When Ba6Ti4O13(O2) in P4/nmm is calculated with HSE06, the theoretical band gap is 3.15 eV.

We ran HSEsol on NaTh$_{2}$P$_{3}$ in Immm, No. 71 and found that its theoretical band gap is 0.70 eV.

When CaCu$_{2}$TiO$_{4}$ in P2/c, No. 13 is calculated with HSE06, the theoretical band gap is 2.70 eV.

When BaCd$_{4}$Al$_{12}$Se$_{9}$S$_{12}$ in Cm, No. 8 is calculated with G0W0 with spin-orbit coupling, the theoretical band gap is 3.27 eV.

When Ba$_{3}$TaF$_{11}$ in Fmmm, No. 69 is calculated with HSE06, the theoretical band gap is 7.01 eV.

When GdIn$_{13}$TeSe$_{20}$ in P1, No. 1 is calculated with HSE06, the theoretical band gap is 1.33 eV.

We ran HSE06 on AsPO$_{5}$ in C2/c, No. 15 and found that its theoretical band gap is 4.87 eV.

In experiments on BN (h-BN, P63/mmc), the band gap is 6.1 eV. When BN in Fmm2 is calculated with HSE06, the theoretical band gap is 4.75 eV.

When YbIr$_{2}$ in Fd$\bar{3}$m, No. 227 is calculated with r²SCAN, the theoretical band gap is 0.00 eV.

We ran HSE06 on YAl3Te6 in P2/m and found that its theoretical band gap is 1.46 eV.

When Ni$_{7}$Cu$_{5}$ in P6$_{3}$, No. 173 is calculated with HSE06, the theoretical band gap is 0.00 eV.

We ran DD-RSH-CAM with spin-orbit coupling on BaMg2Sb2 in P-3m1 and found that its theoretical band gap is 1.24 eV.

We ran HSE06 on Bi$_{3}$MoO$_{6}$Cl$_{3}$ in P2$_{1}$/m, No. 11 and found that its theoretical band gap is 2.32 eV.

When AmF$_{2}$ in Pnma, No. 62 is calculated with r²SCAN, the theoretical band gap is 0.47 eV.

When GeSi$_{15}$C$_{16}$ in P3m1, No. 156 is calculated with HSE06+D3, the theoretical band gap is 2.81 eV.

We ran HSE06 on Li$_{2}$Ba$_{2}$SrCaSi$_{2}$N$_{6}$ in Cc, No. 9 and found that its theoretical band gap is 2.94 eV.